We ran r2SCAN+rVV10 on Ge1 Se1 Te3 Zr1 (Cmc21) and found that its m_h* along a is 0.41 m_0, its effective mass of holes in the c direction is 0.58 m_0 and its b-axis hole effective mass is 1.1 m_0.
We ran r2SCAN+rVV10 on Cl4 K2 Pd1 (P4/mmm) and found that its hole effective mass in the ab plane is 24 m_0 and its effective mass of holes in the c direction is 1.1 m_0.
We ran r2SCAN+rVV10 on Ge2 K3 Pa1 Se6 (C2/m) and found that its m_h* along a is 0.72 m_0 and its b-axis hole effective mass is 0.75 m_0.
When Ca2PdO4 (Pbam) is calculated with DFT-r2SCAN, the b-axis hole effective mass is 1.6 m_0, the effective mass of holes in the c direction is 2.3 m_0 and the m_h* along a is 2.6 m_0.
When Ga1 Li1 P2 Se6 (P-31c) is calculated with r2SCAN+rVV10, the hole effective mass in the ab plane is 0.67 m_0.
We ran r2SCAN+rVV10 on RbNa2NpBr6 (R3) and found that its effective mass of holes in the c direction is 39 m_0.
We ran r2SCAN+U on As1 Cr1 O4 (Imma) and found that its effective mass of holes in the c direction is 14 m_0, its m_h* along a is 26 m_0 and its b-axis hole effective mass is 35 m_0.
We ran r2SCAN+rVV10 on As1 In2 Li1 Se2 (I-4m2) and found that its hole effective mass in the ab plane is 0.54 m_0 and its effective mass of holes in the c direction is 0.97 m_0.
We ran r2SCAN+U on La2 Ni2 O5 (C2/c) and found that its b-axis hole effective mass is 2.3 m_0, its m_h* along a is 3.2 m_0 and its m_h* (⊥ ab plane) is 7.2 m_0.
When Li4NiMn3(PO4)4 (Pm) is calculated with r2SCAN+U, the effective mass of holes in the c direction is 4.8 m_0 and the b-axis hole effective mass is 7.7 m_0.
When C6H4AgN3O3 (P-1) is calculated with r2SCAN+rVV10, the effective hole mass at 9 degrees from the direction perpendicular to the a–c plane is 3.2 m_0 and the m_h* (9° from a) is 9.2 m_0.
We ran r2SCAN+U+rVV10 on Cl1 Cr3 I6 Te1 (P3m1) and found that its hole effective mass in the ab plane is 1.4 m_0 and its effective mass of holes in the c direction is 2.6 m_0.
We ran DFT-r2SCAN on ordered Zr0.5Ti0.5O2 (I41/a) and found that its hole effective mass in the ab plane is 1.9 m_0 and its effective mass of holes in the c direction is 4.0 m_0.
We ran r2SCAN+rVV10 on Na3Ce2TiSe6 (C2/m) and found that its m_h* along a is 32 m_0 and its b-axis hole effective mass is 38 m_0.
When C7H7BrOS (P212121) is calculated with r2SCAN+rVV10, the effective mass of holes in the c direction is 5.3 m_0, the m_h* along a is 19 m_0 and the b-axis hole effective mass is 25 m_0.
When NaMg2MnBr8 (P2/m) is calculated with r2SCAN+U+rVV10, the effective mass of holes in a direction inclined at 17° to [101] is 0.89 m_0, the effective mass of holes in a direction inclined at 12° to [10−1] is 4.2 m_0 and the b-axis hole effective mass is 7.6 m_0.
When Cr2 O8 Rb2 Sr1 (R-3m) is calculated with DFT-r2SCAN, the hole effective mass in the ab plane is 2.4 m_0.
We ran DFT-r2SCAN on Mg2 Mn1 S6 Sc2 (C2/m) and found that its hole eff. mass (11° from bc-plane normal) is 5.2 m_0 and its hole effective mass perpendicular to that direction is 3.2 m_0.
We ran DFT-r2SCAN on Np1 O8 S2 Tl1 (C2/m) and found that its m_h* (2° from a) is 22 m_0, its b-axis hole effective mass is 26 m_0 and its m_h at 2° to the (001) plane normal is 50 m_0.
We ran DFT-r2SCAN on ordered K0.5Na0.5C (Pnma) and found that its b-axis hole effective mass is 1.2 m_0, its m_h* along a is 8.1 m_0 and its effective mass of holes in the c direction is 8.8 m_0.
When Co(VO)2(PO4)2 (P21/c) is calculated with r2SCAN+U, the b-axis hole effective mass is 37 m_0.
When Ca1 Ir1 O6 Si1 (P-31c) is calculated with DFT-r2SCAN, the hole effective mass in the ab plane is 4.5 m_0 and the effective mass of holes in the c direction is 4.5 m_0.
When At2 Br5 Ca2 Cs3 (I4/mmm) is calculated with r2SCAN+rVV10, the hole effective mass in the ab plane is 2.0 m_0.
We ran DFT-r2SCAN on PdAuF6 (P21/c) and found that its m_h* along a is 0.76 m_0 and its b-axis hole effective mass is 2.5 m_0.
When BiNi2FeO6 (R3) is calculated with r2SCAN+U, the hole effective mass in the ab plane is 4.0 m_0 and the effective mass of holes in the c direction is 4.5 m_0.
We ran r2SCAN+rVV10 on C7H5O2Cl (P-1) and found that its m_h* (3° from a) is 2.4 m_0, its effective hole mass at 5 degrees from the direction perpendicular to the a–c plane is 9.2 m_0 and its m_h at 8° to the (001) plane normal is 31 m_0.
When Co1 Fr4 O4 (C2/m) is calculated with r2SCAN+U+rVV10, the b-axis hole effective mass is 9.2 m_0.
We ran r2SCAN+rVV10 on C9H9NO3S (P-1) and found that its effective mass of holes in a direction inclined at 14° to [011] is 9.7 m_0, its hole eff. mass (8° from bc-plane normal) is 13 m_0 and its effective mass of holes in a direction inclined at 14° to [01−1] is 16 m_0.
We ran DFT-r2SCAN on Eu1 F6 K2 (Immm) and found that its m_h* along a is 3.5 m_0.
We ran DFT-r2SCAN on O6 Ta1 Tl1 W1 (Ima2) and found that its m_h* along a is 4.1 m_0, its b-axis hole effective mass is 5.3 m_0 and its effective mass of holes in the c direction is 13 m_0.
We ran r2SCAN+rVV10 on Fe1 O6 Pd2 (P-31m) and found that its hole effective mass in the ab plane is 3.9 m_0 and its effective mass of holes in the c direction is 4.2 m_0.
We ran DFT-r2SCAN on Gd1 O7 Sb1 Sc1 Y1 (Imma) and found that its m_h* along a is 0.60 m_0, its b-axis hole effective mass is 2.0 m_0 and its effective mass of holes in the c direction is 4.7 m_0.